## monoclinic (P21/c) ZrO2 with Lu on 3.12% of the cation sites and Ta on 3.12% of the cation sites, stress-free, one quasi-random Zr30LuTaO64 cell
r2SCAN results
remark: not checked against measurements
shortest edge of the pseudocubic cell: 5.153 Å
middle edge of the pseudocubic cell: 5.224 Å
longest edge of the pseudocubic cell: 5.329 Å

## P42/nmc tetragonal ZrO2, Nd on 18.8% of cation sites, compensating O vacancies on 4.69% of O sites, relaxed lattice parameters and positions (zero stress), one Zr26Nd6O61 SQS, no configurational averaging
r2SCAN results
remark: not checked against measurements; the tetragonal cell is distorted, and is tetragonal only on average; nearer to cubic than to tetragonal
shortest edge of the pseudocubic cell: 5.192 Å
middle edge of the pseudocubic cell: 5.202 Å
longest edge of the pseudocubic cell: 5.216 Å

## tetragonal (P42/nmc) HfO2 with Si on 6.25% of the cation sites, the dopants occupying adjacent cation planes in turn, normal to the c axis of the polar phase, Hf30Si2O64 periodic cell, no epitaxial constraint, relaxed lattice
LDA results
remark: not checked against measurements; the tetragonal cell is distorted, and is tetragonal only on average
shortest edge of the pseudocubic cell: 4.981 Å
middle edge of the pseudocubic cell: 5.003 Å
longest edge of the pseudocubic cell: 5.127 Å

## tetragonal (P42/nmc) Hf0.5Zr0.5O2 with Ga on 6.25% of the cation sites and compensating vacancies on 1.56% of the O sites, clamped to the polar phase's (111) plane at -3% biaxial strain, in its own lowest orientation, one quasi-random Hf15Zr15Ga2O63 cell
r²SCAN+rVV10 results
remark: not checked against measurements; the tetragonal cell is distorted, and is tetragonal only on average
shortest edge of the pseudocubic cell: 5.070 Å
middle edge of the pseudocubic cell: 5.081 Å
longest edge of the pseudocubic cell: 5.258 Å

## P21/c monoclinic phase of Hf0.5Zr0.5O2 with Sb dopants at 12.5% of cation sites and charge-neutralizing O vacancies at 3.12% of sites, relaxed lattice parameters and positions (zero stress), one Hf14Zr14Sb4O62 SQS, no configurational averaging
PBEsol results
remark: not checked against measurements
shortest edge of the pseudocubic cell: 5.159 Å
middle edge of the pseudocubic cell: 5.181 Å
longest edge of the pseudocubic cell: 5.369 Å

## P42/nmc tetragonal ZrO2, Er on 6.25% of cation sites, compensating O vacancies on 1.56% of O sites, Zr30Er2O63 SQS supercell, one configuration, matched to the polar phase's (111) plane at 0% biaxial strain, own lowest-energy orientation
PBEsol results
remark: not checked against measurements
shortest edge of the pseudocubic cell: 5.081 Å
middle edge of the pseudocubic cell: 5.091 Å
longest edge of the pseudocubic cell: 5.180 Å

## tetragonal P42/nmc ZrO2 with Ti substituting 6.25% of the cations, Zr30Ti2O64 SQS supercell, one configuration, matched to the polar phase's (001) plane at -1% biaxial strain, own lowest-energy orientation
PBEsol results
remark: not checked against measurements
shortest edge of the pseudocubic cell: 4.980 Å
middle edge of the pseudocubic cell: 5.082 Å
longest edge of the pseudocubic cell: 5.196 Å

## tetragonal P42/nmc Hf0.5Zr0.5O2 with Ce substituting 9.38% of the cations, relaxed lattice parameters and positions (zero stress), one Zr15Hf14Ce3O64 SQS, no configurational averaging
r²SCAN+rVV10 results
shortest edge of the pseudocubic cell: 5.098 Å
middle edge of the pseudocubic cell: 5.106 Å
longest edge of the pseudocubic cell: 5.207 Å